## B4N3P [P3m1]
PBEsol results
formation energy: -0.73 eV per atom

## Hf₄CN₂ [Cmme, No. 67]
PET-OMat-S (machine-learned potential) results
formation energy: -1.36 eV per atom